Calculated properties

r2SCAN+rVV10 gives Pd3B(001) on a CdZnTe2(100) [zincblende (110)] substrate (remark: this method failed a lab check: work of separation) an interfacial work of separation of 1.38 J/m2.
r2SCAN+rVV10 predicts that triclinic HfZrO4(001) [baddeleyite (001)] on a MnS(100) substrate has an interfacial work of separation of 1.56 J/m2, a d_min (film–substrate) of 2.03 Å and an interfacial dipole energy of 0.19 eV.
r2SCAN+rVV10 gives Nb4O5(100) on a Si2N2O(110) substrate (remark: this method failed a lab check: work of separation) an interfacial work of separation of 2.94 J/m2.
r2SCAN+rVV10 predicts that Cu(001) on ZnTiO3(10−14) (ilmenite structure) (remark: this method failed a lab check: a work of adhesion's change between two substrates) has an interfacial work of separation of 1.26 J/m2, a work of adhesion (capped at twice the metal surface energy) of 1.26 J/m2 and a Young contact angle θY of 112 °.
r2SCAN+rVV10 predicts that ScPt(110) on a GaBO3(10-11) substrate (remark: this method failed a lab check: work of separation) has an interfacial work of separation of 1.93 J/m2.
r2SCAN+rVV10 gives BaTi2O5(10-1) on a NaInSe2(10-14) substrate an interfacial work of separation of 1.07 J/m2, a d_min (film–substrate) of 2.18 Å and an interfacial dipole energy of -0.70 eV.
r2SCAN+rVV10 predicts that an Ag(111) coating on TaN(10−11) (ε-TaN type) has an interfacial work of separation of 2.03 J/m2, a work of adhesion (capped at twice the metal surface energy) of 2.03 J/m2, a Young contact angle θY of 51 ° and an interlayer distance at the interface of 1.88 Å.
r2SCAN+rVV10 gives WS2(0001) on a RbAu(110) substrate an interfacial work of separation of 0.40 J/m2, a d_min (film–substrate) of 3.28 Å and an interfacial dipole energy of 0.82 eV.